Calculated properties

## Co (space group P6/mmm)
PBEsol+SOC results
net spin moment: 1.61 μB per atom
expt.: Co (P63/mmc): saturation moment per atom 1.7 μB (bulk)

## FePt2Ga (space group I4/mmm), (100) surface, 7.8 Å film
DFT (r2SCAN) results
electronic DOS in a window of about ±0.2 eV centered on the Fermi energy: 0.582 states/eV per atom
max. atomic spin moment m_s: 3.409 μ_B

## CaLa2O4 (space group Fd-3m), P_O, 1 in 16
DFT (r2SCAN) results
net μ_spin per cell: 1 μ_B
max. atomic spin moment m_s: 0.612 μ_B

## La3RhAg2In3 (space group P31m)
r²SCAN+SOC results
electronic DOS in a window of about ±0.4 eV centered on the Fermi energy: 0.833 states/eV per atom

## Co5Ga (space group C2/m)
hybrid DFT (HSE06) results
formation energy from the elements: -0.22 eV/atom

## VPt2S4Te2 (space group C2/m)
HISS results
theoretical E_gap: 0.00 eV

## ordered Ba0.75Sr0.25O (space group Cmmm)
DFT (r2SCAN) results
remark: doubtful
electron effective mass m*: 0.52 m_0

## FrMnO6At (space group P312)
hybrid DFT (HSE06) results
remark: not the ground state
theoretical energy separation between the highest filled and lowest empty states: 1.973 eV
max. atomic spin moment m_s: 2.900 μ_B

## Sr3Co2O4Cl2 (space group I4/mmm)
DFT (PBEsol) results
C13: 43.11 GPa
C33: 60.73 GPa
C44: 40.10 GPa
max. atomic spin moment m_s: 1.861 μ_B
Poisson's ratio (Voigt–Reuss–Hill average): 0.261
polycrystalline longitudinal sound velocity: 4.901 km s⁻¹

## KMgCuS2 (space group P-1), Bi_S, 1 in 12
DFT (r2SCAN) results
theoretical largest energy gap near the Fermi level: 1.629 eV
theoretical energy separation between the highest filled and lowest empty states: 0.407 eV

## Sr4Zn (space group I4/m), (101) facet, 11.2 Å film
DFT (r2SCAN) results
avg. NN distance r_NN: 3.236 Å
separation of the film's two opposite outermost atomic planes: 10.72 Å
minimum distance between any two atoms: 3.185 Å

## Ga3NAsSb (space group Imm2), (010) facet, 3.9 Å film
DFT (r2SCAN) results
surface energy σ: 0.36 J/m2

## ordered GaSe0.5S0.5 (space group R3m), nanosheet, 2 layers
HSE06@PBE results
theoretical E_gap: 2.56 eV

## PtPd2Cu9 (space group P4/mmm), V_Cu× (site 1 of 4), 48-atom cell
r²SCAN+SOC results
electronic DOS in a window of about ±0.4 eV centered on the Fermi energy: 0.413 states/eV per atom

## ZnBF5 (space group C2/c), Ag_Zn, 1 in 4
revPBE0 results
theoretical largest energy gap near the Fermi level: 4.279 eV
theoretical energy separation between the highest filled and lowest empty states: 3.943 eV
net μ_spin per cell: 1 μ_B
max. atomic spin moment m_s: 0.656 μ_B

## PdPtNi3 (space group Pm)
EAM (force field) results
G_H: 51.50 GPa
polycrystalline Young's modulus (Hill): 141.3 GPa
highest Γ-point phonon frequency of the simulation cell: 274.6 cm-1
alloy formation enthalpy from the Pm parent compounds Pt2Ni3 and Pd2Ni3: 18.00 meV/atom
Poisson's ratio (Voigt–Reuss–Hill average): 0.372
polycrystalline longitudinal sound velocity: 4.450 km s⁻¹